Calculated properties

Q: What does HSE06 on r2SCAN geometries give for an O atom (bonded to 3 Ga at 1.88 to 1.90 Å) in amorphous oxide of Ga and Zn in the atomic ratio 5:1 (defect-free, quenched sample 8) (remark: such values missed their lab check; a learned potential made the glass)?
A: The ¹⁷O quadrupole coupling C_Q (eQV_zz/h) is 6.83 MHz.

Task: estimate the LAK on r2SCAN geometries result for an O atom (bonded to 2 In and 1 Ga; 2.99 Å from the defect) at an O vacancy holding one H (charge +1; as H on metal; the missing O was bonded to 3 In; nearest metals In at 2.0 Å, In at 2.1 Å, In at 2.3 Å, Zn at 2.8 Å and Ga at 3.3 Å) in amorphous In-Ga-Zn oxide (In:Ga:Zn = 3:1:1) (remark: such values missed their lab check; a learned potential made the glass; includes a lasting rearrangement of the glass).
Answer: ¹⁷O quadrupole coupling C_Q (eQV_zz/h) 4.30 MHz

Task: estimate the r2SCAN result for an O atom (bonded to 3 In and 1 Zn; 3.52 Å from the defect) at interstitial H (charge +1; as a hydroxyl; nearest metals Zn at 2.3 Å, Zn at 2.5 Å, In at 2.6 Å, In at 2.9 Å and Zn at 2.9 Å) in amorphous In-Zn oxide (In:Zn = 1:3) (remark: such values missed their lab check; a learned potential made the glass; includes a lasting rearrangement of the glass).
Answer: ¹⁷O quadrupole coupling C_Q (eQV_zz/h) 2.30 MHz and quadrupolar asymmetry parameter ηQ 0.68

Task: estimate the r2SCAN result for an O atom (neighbours Ga at 1.82 Å (which has 4 O), Ga at 1.83 Å (4 O), Zn at 2.05 Å (3 O); 2.93 Å from the defect) at an O vacancy holding two H (charge 0; as two H on metals; the missing O was bonded to 2 Ga and 1 Zn; nearest metals Ga at 1.7 Å, Ga at 2.0 Å, Zn at 2.4 Å, Zn at 3.0 Å and Zn at 3.3 Å) in amorphous oxide of Ga and Zn in the atomic ratio 1:1 (remark: such values missed their lab check; a learned potential made the glass).
Answer: ¹⁷O quadrupole coupling C_Q (eQV_zz/h) 5.54 MHz and quadrupolar asymmetry parameter ηQ 0.68